Computed values

crystal & symmetry & functional & result \\
\hline
Y$_5$Ni & C2/m, monoclinic & r²SCAN & intraband plasma frequency 1.91 eV; rms Fermi velocity ⟨v_F²⟩^(1/2) 2.29 ×10⁵ m/s; ρλ 32.8 ×10⁻¹⁶ Ω m²; smallest principal plasma frequency 1.35 eV; ħω_p (max) 2.60 eV; best-axis ρλ 18.4 ×10⁻¹⁶ Ω m² \\
V$_2$MnRu$_5$ & I4/mmm, tetragonal & r²SCAN & spectral reflectance R(λ) at 450 nm 68 %; spectral reflectance R(λ) at 550 nm 68 %; spectral reflectance R(λ) at 633 nm 68 %; spectral reflectance R(λ) at 650 nm 68 % \\